When Cu$_3$NbO$_4$ (I$\bar{4}$2m, tetragonal) is calculated with MACE-MPA-0+D3(BJ) (machine-learned potential), the volume is 12.5 Å³ per atom. We ran rev-vdW-DF2 on AgZn$_5$ (Cmmm, orthorhombic) (uniaxially strained by -1.5% along [010]) and found that its density of states within about 0.2 eV of the Fermi level is 0.307 states/eV per atom. When ordered MoSe$_{1.5}$Te$_{0.5}$ (R3m, rhombohedral) is calculated with MN15-L, the hole mass (harmonic mean over directions) is 1.192 m_e. When Cr3FeAl4 (P4/mmm) is calculated with PBEsol (remark: not the ground state), the magnetic moment is 1.06 μB per atom. We ran PBEsol on V$_3$GeN (Cmcm, orthorhombic) ((001) plane strained biaxially by +2.4%) and found that its density of states within about 0.2 eV of the Fermi level is 0.786 states/eV per atom, its energy relative to the unstrained cell is 11.14 meV/atom and its mean in-plane stress, positive in tension is 6.295 GPa. We ran BEEF-vdW on FePd$_4$Ni$_4$ (I4/mmm, tetragonal) ((110) plane strained biaxially by -3%) and found that its magnetic moment is 0.77 μB per atom. When SnTiBr$_6$ (Fm$\bar{3}$m, cubic) is calculated with r2SCAN, the onset of strong absorption (10 per μm) is 2.081 eV, the reflectance at 589 nm is 34.51 %, the refractive index at 589 nm is 3.768, the extinction coefficient at 589 nm is 0.527, the refractive index at 193 nm is 1.263 and the extinction coefficient at 193 nm is 0.435. We ran LDA on Sc$_4$Rh$_3$Cu (P4/mmm, tetragonal) and found that its calculated band gap is 0.00 eV. We ran EV93 on RbNaZn$_3$O$_4$ (Cm, monoclinic) (remark: doubtful) and found that its hole mass (harmonic mean over directions) is 1.410 m_e. When Ba$_2$PdNiSb$_2$ (P$\bar{6}$m2, hexagonal) is calculated with GAM, the density of states within about 0.2 eV of the Fermi level is 0.857 states/eV per atom, the spin polarisation near the Fermi level is -29.12 % and the largest spin moment on one atom is 0.314 μB. We ran rVV10 on Sb$_2$Se$_2$Te (R$\bar{3}$m, rhombohedral) (at 1 GPa) (remark: doubtful: the gap is so narrow that the bands may be crossed or inverted) and found that its calculated smallest direct gap is 0.085 eV. When Ti$_4$CdC$_2$As (P$\bar{6}$m2, hexagonal) is calculated with RPA@r2SCAN, the formation energy is -0.75 eV per atom. We ran PET-OMat-S (machine-learned potential) on Fe$_5$PtZnNi$_3$ (P4mm, tetragonal) and found that its shear modulus (Hill average) is 84.34 GPa, its Young's modulus (Hill average) is 213.5 GPa, its elastic constant C11 is 306.8 GPa, its elastic constant C12 is 31.00 GPa, its elastic constant C13 is 115.1 GPa and its elastic constant C33 is 232.8 GPa. We ran r2SCAN on double perovskite LiLa$_2$RuO$_6$ ((001) plane strained biaxially by -1.2%) and found that its longest distance from La to its first shell of neighbours is 2.759 Å and its strain normal to the (001) plane is 0.953 %. When C10H10I4N2Zn (P21/c) is calculated with r2SCAN+D3(BJ), the formation energy is -0.24 eV per atom. When titanium monocarbide (P$\bar{6}$m2, hexagonal) is calculated with GFN1-xTB (tight binding), the energy relative to the rocksalt structure is 335.9 meV/atom. We ran PBEsol on ordered Ta$_{0.5}$Nb$_{0.5}$C (P$\bar{6}$m2, hexagonal) (remark: doubtful) and found that its mean Fermi velocity is 4.401 10⁵ m/s. When Cu$_2$Sc$_4$AsPSe$_4$ (C222, orthorhombic) is calculated with r2SCAN, the density is 4.001 g/cm³, the mean distance to the nearest neighbour is 2.511 Å, the lattice constant a is 5.922 Å, the lattice constant b is 17.24 Å, the lattice constant c is 5.925 Å and the mean distance from the Sc site to its 4 nearest neighbours is 2.588 Å. When CsAgS$_3$ (C2/c, monoclinic) is calculated with PBEsol, the volume is 26.8 Å³ per atom. When KRuBi$_2$O$_6$ (R3, rhombohedral) ((0001) plane strained biaxially by -3.6%) is calculated with GAM (remark: doubtful), the reflectance at 589 nm is 23.72 %, the refractive index at 589 nm is 2.453, the extinction coefficient at 589 nm is 0.970, the refractive index at 193 nm is 1.379 and the extinction coefficient at 193 nm is 1.591. When VSeS (Pm, monoclinic) (spins antiparallel between neighbouring (001) planes) is calculated with rev-vdW-DF2, the volume is 18.1 Å³ per atom. When Fr$_2$P$_3$ (Fmmm, orthorhombic) is calculated with PBEsol, the density is 4.970 g/cm³, the mean distance to the nearest neighbour is 2.754 Å, the lattice constant a is 9.492 Å, the lattice constant b is 10.03 Å, the lattice constant c is 15.13 Å and the mean distance from the P site to its 2 nearest neighbours is 2.155 Å. When Cd$_3$BeS$_2$Te$_2$ (Pm, monoclinic) is calculated with r2SCAN, the electron effective mass is 0.16 electron masses. We ran r2SCAN on Ga$_2$Al$_2$N$_3$P (R3m, rhombohedral) ((0001) plane strained biaxially by +1%) and found that its strain normal to the (0001) plane is -0.475 %. We ran TASK on CaSbTe$_3$ (R$\bar{3}$, rhombohedral) and found that its electron effective mass is 0.59 electron masses. When ordered Hf$_{1.5}$Ti$_{0.5}$BiAs (P$\bar{3}$m1, trigonal) (P$\bar{3}$m1 atomic arrangement with 50% mixed pairs) is calculated with PBEsol, the volume is 21.2 Å³ per atom. We ran r2SCAN+SOC on Ti4TaC5 (I4/m) (at 15 GPa) and found that its volume is 9.8 Å³ per atom. We ran r2SCAN on NaAgTlPO$_4$ (I$\bar{4}$, tetragonal) and found that its formation energy is -1.79 eV per atom. We ran MACE-MPA-0 (machine-learned potential) on HfW$_2$CrN$_2$ (P4mm, tetragonal) and found that its elastic constant C44 is 93.01 GPa, its Poisson's ratio (Hill average) is 0.338, its longitudinal speed of sound in a polycrystal is 5.398 km/s, its transverse speed of sound in a polycrystal is 2.671 km/s and its elastic Debye temperature is 391.0 K. We ran PET-MAD-S 1.6 (machine-learned potential) on FrRb2Ag3Sb2 (R-3m) and found that its volume is 35.6 Å³ per atom. We ran PET-OMAD-S (machine-learned potential) on Sr2HgAsSb (Cmc21) and found that its formation energy is -0.88 eV per atom. We ran HSE06 on K2SiAsP (Ima2) (-2.4% uniaxial strain along [001]) and found that its calculated band gap is 1.88 eV.